DFT (PBEsol) run on delafossite YCuO2 in R-3m finished: volume = 15 Å³ per atom
PET-OMat-S (machine-learned potential) run on NiPdSi in Amm2 finished: volume = 13 Å³ per atom
DFT-LDA run on rhombohedral GaTlPAs in R3m finished: volume = 24 Å³ per atom
DFT (PBE) run on BaSrZrTiO6 in F-43m finished: volume = 14 Å³ per atom